compound; symmetry; case; theory; heat of formation [eV per atom]
orthorhombic MnFeO₂(OH); Pna2₁, orthorhombic; -; r²SCAN+U+rVV10; -1.66
monoclinic FeMo₃S₈; Pm, monoclinic; -; DFT-r2SCAN; -0.81
orthorhombic Al₂RuO₆; Pbcn, orthorhombic; -; DFT-r2SCAN; -2.19
orthorhombic NbCrSn₄; F222, orthorhombic; -; DFT-r2SCAN; 0.03
Ni3RuSb3; C2/m; no spin; r²SCAN+rVV10; -0.15
HfMo2O5; P-1; -; r²SCAN+rVV10; -2.61
tetragonal Ti₄Te₅; I4/mmm, tetragonal; -; r²SCAN+rVV10; -0.65
orthorhombic Mn₃ClF₅; Cmmm, orthorhombic; -; r²SCAN+U; -2.70
rhombohedral MgVN₂; R3̄m, rhombohedral; no spin; DFT-r2SCAN; -1.12
orthorhombic SrAlSbO₄; Pccn, orthorhombic; -; DFT-r2SCAN; -2.59
Lu7ZrFe8C8; P-4m2; -; DFT-r2SCAN; -0.32
orthorhombic LaGa₃O₃; Pmma, orthorhombic; -; DFT-r2SCAN; -1.93
monoclinic Be₄SnS₄; Cm, monoclinic; -; r²SCAN+rVV10; -1.07
BaZrSe3; Pnma; -; DFT-r2SCAN; -1.93
monoclinic NbWS₅; P2₁/m, monoclinic; -; r²SCAN+rVV10; -0.88
rhombohedral Th₂BeSi; R3m, rhombohedral; no spin; DFT-r2SCAN; -0.37